r2SCAN gives ordered Mg0.25Cd0.25Zn0.5Te0.75S0.25 in Cm, no. 8 a calculated energy band gap of 1.51 eV.
HSE06 gives WRuCoPt in Pmmm (remark: without LO-TO splitting) a highest phonon wavenumber at q = 0 (without LO–TO splitting) of 246 cm^-1.
PBEsol gives AlGeSb in R-3m a Debye temperature (elastic) of 268.7 K.
PBEsol predicts that PtAu in R-3m has an electronic density of states near the Fermi level (within about 0.2 eV) of 0.604 states/eV per atom, a ⟨vF⟩ of 6.330 10⁵ m/s, a direction-averaged ωp of 6.800 eV, an ωp (basal plane) of 7.128 eV, a c-axis unscreened plasma energy of 6.093 eV and a (ρλ)_avg over directions of 8.412 10⁻¹⁶ Ω m².
SevenNet-0 (machine-learned potential) predicts that ordered Hf1.5Zr0.5Pd3Ag in I4mm, no. 107 has a polycrystalline transverse sound velocity of 1.539 km s⁻¹ and a Debye temperature (elastic) of 199.4 K.
r2SCAN predicts that Ti5Zn intermetallic in P4/mmm, no. 123 has an atomic volume of 16.7 Å3/atom.
r2SCAN gives Ac2SeSCl2 in P-4m2 an ε(0) of 12.3.
In experiments on unstrained ZnSe (wurtzite, P63mc), the band gap is 2.8 eV (300 K, direct). TASK gives wurtzite zinc monoselenide (-1.5% biaxial strain in the (10-10) plane) a calculated energy band gap of 2.98 eV.